Simulation summary

- KBiF6 (space group P42/mcm): HSE06@PBE computed gap between filled and empty levels 5.226 eV
- ordered Sn0.25Ge0.75 (space group Pmn21): r²SCAN+D3(BJ)-ATM computed gap between filled and empty levels 0.000 eV
- 4H-Ge, neutral single vacancy (site 2 of 2), 32-atom simulation cell: RPBE computed gap between filled and empty levels 0.000 eV
- Mo4SSeTe6 (space group P3m1): rev-vdW-DF2 computed gap between filled and empty levels 0.133 eV
- Ag2PdO2 (space group Immm): WC computed gap between filled and empty levels 0.000 eV
- ZnSnAs2 (space group P3m1), neutral native Zn interstitial, 36-atom simulation cell: LDA computed gap between filled and empty levels 0.000 eV
- BiSb5Se3Te6 (space group Cm): LDA computed gap between filled and empty levels 0.193 eV
- NiPS3 (space group C2/m), neutral vacancy on the P sublattice, 30-atom simulation cell: LDA (remark: doubtful: the moment doesn't fit the electron count, so bands are partly filled on this k-mesh) computed gap between filled and empty levels 0.000 eV
- Mo4SSe4Te3 (space group P3m1), neutral Se-on-S antisite, 48-atom cell: r²SCAN+D3(BJ) computed gap between filled and empty levels 0.167 eV
- ordered InP0.5As0.5 (space group P-4m2), Pb-on-In substitution, dopant: Pb, 12.5%: PBEsol computed gap between filled and empty levels 0.000 eV
- LaSc2RuO6 (space group R3), N-on-O substitution (3-fold site), 1 out of 24: PBE0+D3(BJ)-ATM computed gap between filled and empty levels 2.925 eV, net spin moment of the cell 5 μB, largest spin moment on one atom 0.950 μB
- IrCo3Si4 (space group R3), Ni-on-Co substitution, dopant: Ni, 8.33%: PBE computed gap between filled and empty levels 0.000 eV
- CdO (space group Cmc21), In-on-Cd substitution, +1% equibiaxial strain parallel to (11-20), In doping level 25%: r²SCAN computed gap between filled and empty levels 0.000 eV
- 2H-GaSb, Te-on-Sb substitution, dopant: Te, 25%: r²SCAN computed gap between filled and empty levels 0.000 eV
- ordered Si0.5Ge0.5 (space group R3m), neutral native Si interstitial, biaxial ε_∥ = +0.5% in (0001) ({111} in cubic indices), 32 atoms/cell: GFN1-xTB (tight binding) computed gap between filled and empty levels 0.000 eV
- LiSrTiH6 (space group F-43m): HSE03 computed gap between filled and empty levels 1.860 eV, largest spin moment on one atom 0.867 μB
- TaNb2N3 (space group R32), -1% biaxial strain in the (0001) plane: WC computed gap between filled and empty levels 0.000 eV
- CrSiTe3, Fe-on-Cr substitution in a sheet, 1 out of 6: PBEsol computed gap between filled and empty levels 0.116 eV
- pyrochlore In2Ge2O7, neutral vacancy on the O sublattice (4-fold site), 44-atom simulation cell: HSE06@PBE computed gap between filled and empty levels 2.461 eV
- ordered In0.5Ga0.5As (space group Pm), neutral vacancy on the Ga sublattice (site 4 of 4), 32-atom simulation cell: PBEsol computed gap between filled and empty levels 0.000 eV
- nevskite (BiSe), Sb-on-Bi substitution (site 2 of 3), 1 out of 18: LDA computed gap between filled and empty levels 0.000 eV
- Ga3Al3As2Sb4 (space group Cm): PBE computed gap between filled and empty levels 0.000 eV
- 2H-AgGaO2, Sn-on-Ga substitution, dopant: Sn, 25%: PBE computed gap between filled and empty levels 0.000 eV
- ordered MoS0.5Te1.5 (space group P3m1), Bi-on-Te substitution (site 3 of 3), 1 out of 12: LDA computed gap between filled and empty levels 0.000 eV